formula, space group, functional, effective mass of electrons [m₀]
ordered Cs0.75Rb0.25Cl, #65, r2SCAN+rVV10, 0.43
AgMg(SeO3)2, #12, r²SCAN, 3.60